Simulation summary

- CuTaVO6 [P1]: r2SCAN meta-GGA (remark: not the ground state) maximum local spin moment 0.660 Bohr magnetons
- monoclinic FeCo2InN [P2/m]: HSE06 hybrid DFT maximum local spin moment 2.518 Bohr magnetons